Computed values

[r2SCAN+rVV10] SrMgZnP₂ [P3m1, no. 156]: shear modulus = 47 GPa, Young's modulus = 113 GPa
[GGA-PBEsol] NaAlO₂ [P2₁/c, no. 14]: shear modulus = 29 GPa, Young's modulus = 77 GPa
[r2SCAN+U] MnTaNbO6 [P21212]: shear modulus = 67 GPa, Young's modulus = 176 GPa
[r2SCAN+D4] IBr [Pnma]: shear modulus = 8 GPa, Young's modulus = 19 GPa
[r2SCAN+rVV10] PbSnO3 [R3c]: shear modulus = 68 GPa, Young's modulus = 177 GPa
[r2SCAN meta-GGA] YbPt₂AuB [P4mm, no. 99]: shear modulus = 57 GPa, Young's modulus = 153 GPa
[r2SCAN+U] SrNiCo₂O₆ [Cmcm, no. 63]: shear modulus = 65 GPa, Young's modulus = 166 GPa
[r2SCAN meta-GGA] CrRu₅B₁₂ [P6̄m2, no. 187]: shear modulus = 214 GPa, Young's modulus = 520 GPa
[r2SCAN meta-GGA] Ti₃Mn₄Co₅Ge₄ [R3m, no. 160]: shear modulus = 111 GPa, Young's modulus = 274 GPa
[r2SCAN meta-GGA] CuBe₆ [R3̄, no. 148]: shear modulus = 86.4 GPa, Young's modulus = 214 GPa
[r2SCAN meta-GGA] Se₂S [P2/c, no. 13]: shear modulus = 7 GPa, Young's modulus = 16 GPa
[r2SCAN meta-GGA] NiCd [P4/mmm]: shear modulus = 49 GPa, Young's modulus = 130 GPa